r²SCAN run on Rb2AuAs (Cmcm), cell parameters taken from Cs2AuAs finished: calculated Eg^dir = 1.076 eV
GW (G0W0@PBE) run on CaY2SnO6 (R3) finished: calculated Eg^dir = 5.431 eV
r²SCAN run on Rb2PbCd2Se4 (C2/m) finished: calculated Eg^dir = 2.168 eV
r2SCANh run on MgCdZnSe3 (P3m1) finished: calculated Eg^dir = 2.167 eV